DFT results

When a neutral Ge vacancy (V(Ge)) (site 11 of 11) in Ge11 Sn5 (No. 1) (Ge-rich environment, 48 atoms per supercell) is calculated with PBEsol, the ΔE_f is 0.60 eV.

When a neutral Sr vacancy (V(Sr)) (next to 4 Rh and 4 Si) in Ge1 Rh2 Si1 Sr2 (No. 99) (24-atom simulation cell, with respect to the elemental phases) is calculated with vdW-DF3-opt2, the ΔE_f is 2.52 eV.

We ran r²SCAN+D3(BJ)-ATM on a neutral F vacancy (V(F)) in F3 Se1 Sr3 (No. 148) (28-atom simulation cell, with respect to the elemental phases) (remark: doubtful: it includes the strain energy of another functional's geometry) and found that its ΔE_f is 6.52 eV.

When a neutral Ir-on-vanadium antisite (Ir(V)) in Ir2 V1 W1 (No. 123) (32-atom simulation cell, with respect to the elemental phases) is calculated with PBEsol, the ΔE_f is 0.32 eV.

When a neutral Nb vacancy in Ti3Nb2 (I4/mmm) (25-atom cell, Nb-rich) is calculated with r²SCAN+SOC (remark: doubtful: it includes the strain energy of another functional's geometry), the ΔE_f is 1.20 eV.

When a neutral Sb vacancy (next to 2 Se and 4 Te) in a sheet of Sb2SeTe2 (20-atom cell, from the pure elements) is calculated with PBEsol, the ΔE_f is 1.86 eV.

When a neutral Al-on-As antisite (Al(As)) (site 1 of 5) in Al2 As5 Ga5 Sb2 (No. 1) (28-atom simulation cell, with respect to the elemental phases) is calculated with PBEsol, the ΔE_f is 2.05 eV.

We ran r²SCAN+D3(BJ) on a neutral Se-on-Ga antisite (Se(Ga)) (site 4 of 4) in Ga4 S1 Se3 (No. 12) (32-atom simulation cell, with respect to the elemental phases) and found that its ΔE_f is 2.76 eV.

We ran PBEsol on neutral interstitial Mg (Mg(i)) in In5 Mg4 Zn1 (No. 2) (30-atom simulation cell, with respect to the elemental phases) (remark: doubtful: a label or description may not fit the structure that was computed) and found that its ΔE_f is 0.51 eV.

When a neutral Li interstitial defect (Li(i)) in Al3 As4 In2 Sb1 (No. 119) (30-atom simulation cell, with respect to the elemental phases) is calculated with HSE06 (remark: doubtful: it includes the strain energy of another functional's geometry), the ΔE_f is 0.51 eV.

When a neutral Se vacancy (V(Se)) (site 4 of 6) in Mo1 Se6 Ta1 W1 (No. 8) (27-atom simulation cell, with respect to the elemental phases) is calculated with optPBE-vdW (remark: doubtful: it includes the strain energy of another functional's geometry), the ΔE_f is 2.86 eV.

When a neutral Ge vacancy (site 5 of 5) in Ge5S2Se2Te (Cm) (30-atom cell, from the pure elements) is calculated with r2SCAN (remark: doubtful: it includes the strain energy of another functional's geometry), the ΔE_f is -0.08 eV.